Simulation summary

- an O vacancy holding one H in amorphous InGaZnO4 of low density (5.53 g/cm³), mean over sites: HISS + transition-state theory with r²SCAN prefactors (remark: a learned potential made the glass; not checked against measurements) log10 hopping rate [s⁻¹], easiest (lowest-Ea) H hop among metals, charge +1, 100 °C -6.9, log10 hopping rate [s⁻¹], easiest (lowest-Ea) H hop among metals, charge +1, 250 °C -1.0, log10 hopping rate [s⁻¹], easiest (lowest-Ea) H hop among metals, charge +1, 400 °C 2.2
- hydrogen interstitial defect in amorphous In-Si-Zn oxide of metal composition In:Si:Zn = 3:1:2, site-averaged value: HSE06 + transition-state theory with r²SCAN prefactors (remark: a learned potential made the glass; not checked against measurements; in r2SCAN it would probably ionise first at some sites; a larger cell would probably lower r2SCAN's barrier at some sites) order of magnitude (log10) of the per-second rate of the lowest-barrier hop from H on metal to hydroxyl at 100 °C, charge -1 0.4, order of magnitude (log10) of the per-second rate of the lowest-barrier hop from H on metal to hydroxyl at 250 °C, charge -1 4.0, order of magnitude (log10) of the per-second rate of the lowest-barrier hop from H on metal to hydroxyl at 400 °C, charge -1 6.1
- interstitial Cl in non-crystalline In-Zn oxide of metal ratio In:Zn = 2:1, site-averaged value: HISS + transition-state theory with r²SCAN prefactors (remark: a learned potential made the glass; not checked against measurements; a lower hop is often missed; one hop doesn't show how mobile it is) log₁₀(k/s⁻¹) for the lowest-barrier Cl hop to another site, q = -1, 100 °C -5.2, log₁₀(k/s⁻¹) for the lowest-barrier Cl hop to another site, q = -1, 250 °C 0.0, log₁₀(k/s⁻¹) for the lowest-barrier Cl hop to another site, q = -1, 400 °C 2.8
- F_O defect in a-Ga-Zn-O (Ga/Zn = 5/1), site-averaged value: r²SCAN + transition-state theory (remark: a learned potential made the glass; not checked against measurements; a lower hop is often missed; one hop doesn't show how mobile it is) log₁₀(k/s⁻¹) for the lowest-barrier F hop to another site, q = +1, 100 °C -3.8, log₁₀(k/s⁻¹) for the lowest-barrier F hop to another site, q = +1, 250 °C 1.1, log₁₀(k/s⁻¹) for the lowest-barrier F hop to another site, q = +1, 400 °C 3.8